DFT results

[HSE06 ΔSCF on r2SCAN geometries] wurtzite gallium nitride, pair made of lithium at an interstitial site and magnesium on the gallium site, charge 0, atom: N with 1 Li at 1.94 Å, 3 Ga at 1.94 to 1.95 Å and 1 Mg at 2.11 Å, 1.9 Å from the defect (remark: such values missed their lab check): N 1s XPS chemical shift relative to the defect-free host = -0.33 eV
[r2SCAN ΔSCF] metal-insulator-metal stack (monoclinic HfO2(001), TaN(001) electrodes), N atom (bonded to 5 Ta at 2.02 to 2.46 Å; 3.5 Å from the defect's centre; in the electrode's outer plane) at Al on Hf's site (3.2 Å into the monoclinic HfO2(001) from the electrode's outer plane) in a stack (remark: atoms' shifts narrowly missed their lab check; one small model of the interface; the stack has a lower, rebuilt form; includes a wider rearrangement of the stack; atoms move off their sites): ΔEB(N 1s) relative to the same atom in the defect-free system = -0.49 eV
[PBEsol ΔSCF on r2SCAN+rVV10 geometries] surface-hydroxylated m-ZrO2(001) (7.5 OH_br/nm²), N atom (in C6H18N3Zr; bonded to 2 C and Zr; one of 2 alike) of the adsorbed product of the step O-H* + Zr(NMe2)4 → O-Zr(NMe2)3* + HNMe2, areal coverage of 0.93 per square nanometer (remark: not checked against measurements; the product may have lower forms): N 1s BE shift vs. N bonded to 2 C and Zr in TDMAZ vapor = -0.49 eV
[r2SCAN ΔSCF on r2SCAN+rVV10 geometries] dried amorphous SiO2, with strained, exposed Si and 1.4 free OH per nm², N atom (in C9H17N2Zr; bonded to 2 C and Zr; N-C 1.44 to 1.46 Å, N-Zr 2.05 Å) of reacted ZrCp(NMe2)3 (split into C9H17N2Zr (on O) and C2H6N (on Si)), coverage 0.69 per nm² (remark: not checked against measurements; one small patch, and a learned potential made the glass; the surface is metastable, as it has a lower form; other products may be lower): nitrogen 1s core-level binding-energy shift relative to gas-phase CpZr(NMe2)3 N bonded to 2 C and Zr, averaged over 3 atoms = 0.43 eV, initial-state part of the N 1s shift (relative to N bonded to 2 C and Zr in gaseous ZrCp(NMe2)3, a mean over 3 such atoms) = 1.00 eV, final-state (screening) part of the N 1s shift (relative to N bonded to 2 C and Zr in gaseous ZrCp(NMe2)3, a mean over 3 such atoms) = -0.57 eV
[HSE06 ΔSCF on r2SCAN+rVV10 geometries] Ge(100)-2×1 surface saturated with H–Ge–Ge–OH dimers, all oriented the same way within a row, N atom (in C8H25HfN4; bonded to H, 2 C and Hf) of reacted Hf(NMe2)4 (turned into C8H26HfN4O (with H2O from the slab, on Ge and O)), areal coverage of 0.78 per square nanometer (remark: not checked against measurements; other products may be lower): N 1s binding energy minus that of N bonded to 2 C and one Hf in Hf(NMe2)4 gas = 1.64 eV
[r2SCAN ΔSCF on HSE06 geometries] (0001) GaN capped with Al2O3, N atom (bonded to 3 Ga at 1.83 to 1.85 Å; 2.2 Å from the defect's centre; 1.3 Å into the GaN from the interface at the Ga face (0001) of GaN) at a Ga vacancy (charge -3; 3.4 Å into the GaN from the interface at the Ga face (0001) of GaN) in a stack (remark: atoms' shifts narrowly missed their lab check; one small model of the interface; the glass has partly ordered; includes a wider rearrangement of the stack): ΔEB(N 1s) relative to the same atom in the defect-free system = -2.23 eV
[r2SCAN ΔSCF on r2SCAN+rVV10 geometries] hydroxyl-terminated beta-Ga2O3 (010) surface carrying 5.8 OH/nm² at terminal sites and 5.8 OH/nm² at bridging sites, N atom (in C4H12N2Sn; bonded to 2 C and Sn; one of 2 alike) of the adsorbed product of the step O-H* + O-Sn(NMe2)3* → (O)2Sn(NMe2)2* + HNMe2 (earlier: Sn(NMe2)4 binds at O-H and loses NMe2 as HNMe2), areal coverage of 0.73 per square nanometer (remark: not checked against measurements; the product may have lower forms): N 1s core-level shift (CLS) referenced to N with 2 C and one Sn as bonded neighbors in the isolated Sn(NMe2)4 molecule = -1.01 eV, N 1s BE shift (initial-state only, vs. N bound to 2 C and Sn in TDMASn gas) = -0.28 eV, relaxation contribution to the N 1s BE shift relative to N bonded to 2 C and Sn in the free Sn(NMe2)4 molecule = -0.73 eV
[PBEsol ΔSCF on HSE06 geometries] SiO2-on-Si3N4 structure, N atom (bonded to 1 H at 1.01 Å, 1 P at 1.70 Å and 1 Si at 1.73 Å; bonded to the added P; 0.5 Å into the amorphous Si3N4 from the interface) at a Si dangling bond (backed by three N) with P in place of the Si (charge 0; 2.1 Å into the amorphous Si3N4 from the interface) in a stack (remark: atoms' shifts narrowly missed their lab check; one small model of the interface): ΔEB(N 1s) relative to the same atom in the defect-free system = 0.22 eV, contribution of initial-state effects to the nitrogen 1s XPS shift compared with the same atom without the defect = 0.43 eV, final-state contribution to the N 1s core-level shift relative to the same atom without the defect = -0.21 eV